{"formula": "Al_Ta substitutional defect in amorphous Ru37Ta37N26", "case": "site-averaged", "xc": "PBEsol on r²SCAN geometries", "remark": "not checked against measurements; a learned potential made the glass; only 2 sites gave a value; sites were chosen for an easy hop of the host's atom", "attractive interaction energy with a neighbouring Ta vacancy (negative if repulsive) [eV]": 0.22, "energy barrier for hopping into an adjacent Ta vacancy [eV]": 0.62, "activation energy of the vacancy hop relative to that of Ta itself (difference in barriers minus vacancy binding) [eV]": -1.16}
{"formula": "GaP", "sg": "F-43m", "case": "N substituting for P at an intrinsic stacking fault (ISF) on (111), charge state 0", "xc": "r²SCAN (VASP)", "V_rel (far from the fault) [Å3]": -21.9}
{"formula": "Cl-covered Si(001)-2×1 with rebonded SB steps", "case": "reaction Si2H6(g) + Cl* → SiH3* + SiH3Cl(g) (exchange with a surface group; the two bonds swap partners) at a surface Si atom that is rebonded to a step, 4.73 nm² cell", "xc": "rev-vdW-DF2//r²SCAN+rVV10", "remark": "not checked against measurements; includes a rearrangement after desorption", "maximum uphill energy along the full pathway through desorption, from any state to any later one [eV]": 2.17}
{"formula": "Cu2O(100) with 5.6 bridging OH per nm² (a model of copper's native oxide)", "case": "reaction HfCp2Me2 → Hf(C5H5)2Me* + Me* (with one of the surface's OH pulled off it and onto the Hf in the product's settled form, so that the unit has no bond to the surface; HfCp2Me2 = bis(cyclopentadienyl)dimethylhafnium), 1.43 nm² cell, gas at 10 Pa", "xc": "transition-state theory on rev-vdW-DF2//r²SCAN+rVV10", "remark": "this method missed its lab check on sticking probabilities; a product has no bond to the surface, and might desorb; the product can fall back, so it assumes a further step that takes 1 s; with estimated vibrations", "base-10 logarithm of the per-site net rate in s⁻¹ at 150 °C, assuming no competing reactions": -6.5, "base-10 logarithm of the per-site net rate in s⁻¹ at 250 °C, assuming no competing reactions": -5.8, "base-10 logarithm of the per-site net rate in s⁻¹ at 350 °C, assuming no competing reactions": -5.2, "base-10 logarithm of the per-site net rate in s⁻¹ at 450 °C, assuming no competing reactions": -4.9}
{"formula": "8-formula-unit SrTiO3 perovskite supercell with 4 Ca substituted for Sr", "case": "1 SQS cell, (111) film, biax. strain 0%, sp. gr. P1, apc ≤ bpc ≤ cpc", "xc": "r²SCAN+rVV10", "remark": "not checked against measurements; the perovskite cell's tilts and polarity may come from its cation order; the cell is polar, so this may be a frozen ferroelectric's response; omits the quantum motion that keeps real SrTiO3 non-polar; includes local shifts around the defects", "ionic polarization P_ion (nominal charges) [μC/cm2]": 25.7}
{"formula": "monoclinic ZrO2", "case": "sulfur substitutional on oxygen (SO), 3-fold Zr-coordinated O site, mean distance 2.09 Å, total magnetic moment 1 μB for q = +3 and 0 μB for q = +2, metastable configuration for q = +2", "xc": "HISS", "remark": "it has rearranged away from the named sites; one charge is never the lowest (negative U); the host also self-traps holes; such values missed their lab check", "vertical emission energy for recombination of a valence band hole with the defect in charge state +2 [eV]": 0.37, "vertical optical ionization energy, hole to the valence band, initial charge state +3 [eV]": 2.68}
{"formula": "tetragonal (P42/nmc) HfO2 doped with 12.5 at.% Ce (cation basis)", "case": "epitaxially strained to the (111) plane of the polar phase at -2% biaxial strain, in its own lowest-energy orientation, single Hf28Ce4O64 SQS", "xc": "r²SCAN+rVV10", "remark": "not checked against measurements; the tetragonal cell is distorted, and is tetragonal only on average", "one third of the trace of the optical dielectric tensor": 4.96}
{"formula": "beta-Si3N4", "case": "arsenic substitutional on silicon (AsSi), charge -2, spin 1/2, about C1 symmetry, nucleus: Si with 4 N at 1.64 to 1.78 Å, 3.54 Å from the atom with the most spin", "xc": "PBEsol on HSE06 geometries", "remark": "this charge is never the stable one", "Voronoi spin population of the atom [electrons]": 0.016}
{"formula": "fragmentation of adsorbed Ni(CO)3 into Ni(CO)2 and CO adspecies on Si-terminated NiSi2(111)", "xc": "optB88-vdW//rev-vdW-DF2", "remark": "this method puts whole depositions too far uphill", "reaction energy with each species adsorbed separately [eV]": 0.31}
{"formula": "amorphous indium gallium zinc oxide with an atomic ratio of In:Ga:Zn = 2:1:2", "case": "O atom (bonded to 1 In, 1 Ga and 2 Zn; 3.52 Å from the defect) at an O vacancy (charge 0; the missing O was bonded to 2 In and 2 Zn; nearest metals Zn at 1.6 Å, Zn at 1.7 Å, In at 1.9 Å, In at 2.6 Å and Ga at 3.4 Å)", "xc": "r²SCAN", "remark": "not checked against measurements; a learned potential made the glass; with the core hole its sign may differ", "initial-state O 1s core-level binding energy shift relative to the O average in the defect-free film [eV]": -0.02, "O 1s binding energy shift without final-state effects, relative to the same atom in the absence of the defect [eV]": -0.16}
{"formula": "alpha-GeSe", "sg": "Pnma", "case": "interstitial H", "xc": "r²SCAN+rVV10", "shortest H–Ge bond length, q = +1 [angstrom]": 1.52, "shortest H–Ge bond length, q = -1 [angstrom]": 1.76}
{"formula": "gaseous CoCp(CO)2", "case": "10 Pa partial pressure, N2 buffer gas at 100 Pa", "xc": "unimolecular rate theory on ωB97M(2)//PBE0-D3(BJ)", "remark": "the same calculation in ωB97M-V missed its lab check on main-group rates; the fastest channel needs a change of spin, so may be far slower; far from the other functionals", "log10(k_max / s⁻¹) for total one-step unimolecular decomposition at 100 °C, with k_max an upper bound": -23.4, "log10(k_max / s⁻¹) for total one-step unimolecular decomposition at 200 °C, with k_max an upper bound": -14.5, "log10(k_max / s⁻¹) for total one-step unimolecular decomposition at 300 °C, with k_max an upper bound": -8.8, "log10(k_max / s⁻¹) for total one-step unimolecular decomposition at 400 °C, with k_max an upper bound": -4.8, "temperature where the upper bound to the summed rate of one-step unimolecular decomposition pathways equals 0.01 s⁻¹ [°C]": 490}
{"formula": "formation of the CCl2⁺/F⁻ ion pair in electron collisions with free CFCl2 molecules", "xc": "B2GP-PLYP-D3(BJ)//ωB97X-D3(BJ)", "remark": "not checked against measurements", "0 K thermochemical threshold energy [eV]": 9.86}
{"formula": "a-InGaZnO4 (low density, 4.75 g/cc)", "case": "O atom (bonded to 2 Ga and 1 Zn; 3.82 Å from the defect) at interstitial H (charge +1; as a hydroxyl; nearest metals Zn at 2.6 Å, In at 2.6 Å, In at 2.7 Å, Ga at 3.3 Å and Ga at 3.6 Å)", "xc": "r²SCAN", "remark": "such values missed their lab check; a learned potential made the glass; includes a lasting rearrangement of the glass", "oxygen-17 quadrupolar coupling C_Q [MHz]": 5.84, "η (EFG)": 0.37}
{"formula": "low quartz (SiO2)", "case": "yttrium substitutional on silicon (YSi)", "xc": "r²SCAN", "number of unpaired electrons in the +1 charge state": 0.0, "number of unpaired electrons in the 0 charge state": 1, "number of unpaired electrons in the -1 charge state": 0.0}
{"formula": "monoclinic HfO2", "case": "osmium substitutional on hafnium (OsHf), net spin moment: 2 μB for charge 0, 1 μB for charge -1", "xc": "HSE", "remark": "such barriers missed their lab check, and real ones can be far lower", "classical activation energy for electron capture at charge 0, from the CC diagram [eV]": 0.57, "Marcus electron-capture barrier, q = 0 [eV]": 0.52}